Calculated properties

Formula & Space group & Method & Remark & Energy of mixing from Ag and Fe in the Fm-3m structure [meV/atom] \\
\hline
FeAg & P4/mmm & EAM (force field) & doubtful: the cell and its end members may not have kept one structure & -6.801 \\
Ag$_3$Fe & Pm-3m, cubic & r2SCAN & not the ground state; doubtful: it includes the strain energy of another functional's geometry & 176.7 \\